Computed values

According to TASK, O_i near the a-ZrO2/a-Al2O3 interface (4.9 Å into the amorphous Al2O3 from interface 1, bonded to 2 Al + 1 O at charge +2, bonded to 4 Al at charge -2) (remark: one site in one model; one charge is only metastable; the glass itself may hold the carrier; not converged with the cell's size; the same calculation in HSE06 missed its lab check) has a thermodynamic transition level ε(+2/+1) relative to the valence band maximum of amorphous ZrO2 of -0.90 eV.